We ran WC on CHfN₅Zr₅ (space group No. 8) (remark: doubtful: it includes the strain energy of another functional's geometry) and found that its mixing enthalpy with respect to C2/m Hf₆CN₅ and C2/m Zr₆CN₅ is -4.227 meV per atom.